We ran rev-vdW-DF2 on the band of the O-H stretch of hydrogen-bonded OH bonded to two Al (one mode per cell) at the reacting site before the step O-H* + MoF6 → O-MoF5* + HF on OH-terminated α-Al₂O₃(0001) with 15.3 bridging OH nm⁻² (lateral cell size 1.4 nm²) and found that its mean length of the stretching bonds is 0.986 Å.
When gaseous Mg(acnac)2 (acnac: 4-methylamino-3-penten-2-onato) is calculated with PBE0-D3(BJ), the dipole moment is 2.77 D, the HOMO energy is -5.82 eV, the calculated HOMO-LUMO gap is 5.01 eV, the zero-point energy is 806.4 kJ/mol, the standard entropy at 298 K is 611 J/(mol K) and the harmonic wavenumber of the strongest infrared band is 1573 cm-1.